{"formula": "InO", "sg": "I4/mmm", "case": "(100) surface, ending in InO over InO, from the bulk band edges", "xc": "HSE06", "VBM depth below vacuum [eV]": 5.24}